crystal	space group	case	method	remark	result
ordered TiGe₀.₅Si₁.₅ (001) surface	P2/c	slab thickness = 8.6 Å	r2SCAN	-	work function Φ 3.82 eV
Al₆As₄SbP	C222	neutral Al vacancy (V_Al) (next to 4 As), 24-atom simulation cell	r2SCAN	-	calculated maximum gap around the Fermi energy 1.135 eV; calculated ε(lowest unoccupied) − ε(highest occupied) 0.000 eV
Ni₂GaBi (010) surface	Pmc2₁	slab thickness = 6.0 Å	PBEsol	-	work function Φ 3.94 eV
Al4As3P	P63mc	-	LDA	doubtful: it includes the strain energy of another functional's geometry	ΔE_f -0.50 eV per atom